- reaction chain-C6* → CCCC* + C2* on Al-terminated θ-CuAl2(001), chain-C6: a chain of bare carbon atoms: rev-vdW-DF2 (remark: this method missed its lab check; the surface itself rearranges) reaction barrier measured from the adsorbed reactant 1.51 eV
- InGaZnO4 (P2/m), vacancy of In, Ga and Zn ordered in rows, charge 0, spin 1/2, on the In site with 6 O at a mean 2.19 Å, about C1 symmetry, nucleus: Ga with 4 O at 1.80 to 1.97 Å, 2.31 Å from the atom with the most spin: r2SCAN on HSE06 geometries (remark: the state is in doubt; the isotropic part lacks core polarization; in a test radical the isotropic part was over 25% off the all-electron value) isotropic hf interaction constant a of ⁶⁹Ga -16.8 MHz, axial hyperfine coupling constant b of ⁶⁹Ga (with A∥ = a + 2b) 0.59 MHz
- CH2NH* on Ru(10-11): r2SCAN+rVV10//rev-vdW-DF2 (remark: the same calculation in rev-vdW-DF2 missed its lab check on binding energies) ΔG of adsorption at 200 °C and a pressure of 10 Pa, harmonic adsorbate model -1.40 eV, ΔG of adsorption at 300 °C and a pressure of 10 Pa, harmonic adsorbate model -1.12 eV, ΔG of adsorption at 400 °C and a pressure of 10 Pa, harmonic adsorbate model -0.85 eV
- Co(CH2CHCH2)(CO)3* dissociation into Co(CO)3* and CH2CHCH2* on the Al/Co-terminated CoAl(110) surface: RPBE//rev-vdW-DF2 (remark: the program warned about an electronic state) energy of the activated complex relative to the reactant in the gas phase 1.19 eV
- Ge–H oxidation in Ge(SiH3)3–H (SiGe cluster model) by H2O2(aq), 3 further explicit waters, etchant at 1 mol/L, one-step oxidation: r2SCAN-D4/SMD//B3LYP-D4 (remark: this method missed its lab check; B3LYP-D4 and ωB97M-V disagree, so the saddle may be misplaced; ωB97M-V's barriers for Ge and SiGe are far above those from measured etch rates) maximum Gibbs energy rise from the reactants or any minimum to a later transition state at 25 °C 86.3 kJ mol⁻¹, log₁₀(k_TST/s⁻¹) per bond (25 °C, [etchant] = 1 M) -2.3
- 2D heterojunction of monolayer BN and polar α-In2Se3-structured monolayer Al2Se3, √7×√7 on √3×√3 cells, rotated by 11°, the polar layer strained to fit, the polar layer's dipole away from BN, which lies on its sixfold side: HSE06-D3(BJ) on r2SCAN+rVV10 geometries (remark: not checked against measurements) out-of-plane electrostatic potential difference Δφ, vacuum above minus below -1.760 V
- gaseous ZnMe(Me-amd), name: (N,N'-dimethylacetamidinato)(methyl)zinc: binary-encounter-Bethe (BEB) theory on Hartree-Fock orbitals with an ωB97M-V threshold (remark: not checked against measurements) total electron impact ionisation cross-section at 8 eV 0.0954 Å², total electron impact ionisation cross-section at 10 eV 0.538 Å², total electron impact ionisation cross-section at 12 eV 1.22 Å², total electron impact ionisation cross-section at 15 eV 2.84 Å², total electron impact ionisation cross-section at 20 eV 6.80 Å², total electron impact ionisation cross-section at 30 eV 12.9 Å²
- metal-insulator-metal stack of monoclinic (010) ZrO2 with (001) TiN electrodes and an additional oxygen dose of 5.5 × 10¹⁴ atoms/cm², Zr atom (bonded to 8 O at 2.07 to 2.50 Å; 4.0 Å from the defect's centre; 3.1 Å into the monoclinic ZrO2(010) from the electrode's outer plane) at C on O's site (0.8 Å outside the electrode's outer plane) in a stack: LAK ΔSCF on r2SCAN geometries (remark: atoms' shifts narrowly missed their lab check; one small model of the interface; includes a wider rearrangement of the stack; atoms move off their sites; a final state screened by an electron from the metal, up to 1 eV under the poorly screened one; the oxide's binding energies are probably too high) Zr 3d binding-energy shift from gaseous ZrF4 (Fermi-level reference for the solid, vacuum-level reference for the gas) -8.71 eV
- intermediate in the aqueous oxidation of the Si-H bond of Si(SiH3)F2-H (a cluster model of silicon) by HO2⁻, 3 further explicit waters, etchant at 1 mol/L, multistep oxidation; at this point: adduct: ωB97M-V/SMD//B3LYP-D4 Si–H(leaving group) Wiberg bond index 0.85, IAO charge on the central Si atom 1.32 e, net atomic charge of the leaving H from IAO population analysis -0.23 e, Wiberg bond order of the new Si–O bond 0.53
- Si, interstitial aluminum atom, charge +1, Td symmetry, atom: the defect's Al, with 10 Si as neighbours: r²SCAN ωE (stiffest axis, all other atoms clamped) 288 cm⁻¹, second-highest vibrational wavenumber from the single-atom partial Hessian (all other atoms frozen) 287 cm⁻¹, ν̃_E (softest axis, all other atoms fixed) 287 cm⁻¹, highest local vibrational mode (LVM) frequency with only this atom allowed to move (64-site supercell, single-k-point sampling) 287 cm⁻¹
- gas-phase dissociative electron attachment e⁻ + MoOCl(NEtMe) → MoOCl⁻ + NEtMe: B2GP-PLYP-D3(BJ)//ωB97X-D3(BJ) (remark: not checked against measurements; a ground state's spin is unsure) minimum energy thermochemically required for the reaction at 0 K 2.06 eV
- [PtCl2(OH)4]²⁻ dissolved in water, octahedral, singlet: ωB97M-V/SMD//B3LYP-D4 with no outer waters energy of the highest occupied molecular orbital -9.216 eV, lowest unoccupied molecular orbital (LUMO) energy (state may be diffuse) 0.305 eV, ΔE_solv (continuum model) -829.4 kJ mol⁻¹, electric dipole moment with respect to the center of mass 2.41 D